Q: What does DFT (r2SCAN) give for LaRu₂ZnP (P4/nmm)?
A: The atomic volume is 17.3 Å^3/atom.

Q: What does r2SCAN+rVV10 give for Rb₂In₆WMo₂₃Se₁₀S₁₄ (Pm)?
A: The atomic volume is 21.4 Å^3/atom.